Simulation summary

crystal	symmetry	method	density of states N(E) averaged over approximately EF ± 0.2 eV [states/eV per atom]
rock-salt ScP	Fm-3m	LDA+SOC	0.132